LuCo4Ga (space group F-43m) was studied in r²SCAN, where its density of states within about 0.2 eV of the Fermi level equals 1.082 states/eV per atom, its spin polarisation near the Fermi level equals -52.18 % and its largest spin moment on one atom equals 1.795 μB.
BaCuIn3 (space group Pm-3m) was studied in SOGGA, where its bulk modulus equals 46 GPa.
CoSi (space group Immm) was studied in HSE06, where its volume equals 11.1 Å³ per atom.
Within GGA-PBEsol, ordered Sn0.5Ge0.125Si0.375 (space group R3m) (remark: doubtful) is found to have a density of states within about 0.2 eV of the Fermi level of 0.221 states/eV per atom.
HfAuAl (space group F-43m) was studied in MS2 (remark: doubtful), where its hole mass (harmonic mean over directions) equals 1.066 m_e.
A15 Nb3Bi was studied in LDA, where its volume equals 18.4 Å³ per atom.
Within optB88-vdW, Al4GaP3Se3 (space group Pmm2) is found to have a hole mass (harmonic mean over directions) of 0.800 m_e.
Mo5Ir (space group Cmmm) was studied in r²SCAN, where its lowest optical phonon at the zone centre (negative if imaginary) equals 99.73 cm⁻¹.
Ta5Pd2 (space group I4/mmm) was studied in MACE-MPA-0 (machine-learned potential), where its volume equals 17.3 Å³ per atom.
Within r2SCAN+D4+SOC, Na3Ba3AsSb2 (space group P-62m) is found to have a formation energy of -1.05 eV per atom.
CaCdPH (space group P63mc) was studied in SevenNet-0 (machine-learned potential), where its elastic constant C44 equals 23.55 GPa, its Poisson's ratio (Hill average) equals 0.302, its longitudinal speed of sound in a polycrystal equals 4.537 km/s, its transverse speed of sound in a polycrystal equals 2.416 km/s and its elastic Debye temperature equals 300.8 K.
Mg3RuNi2In3 (space group P-62m) was studied in GGA-PBEsol, where its volume equals 16.8 Å³ per atom.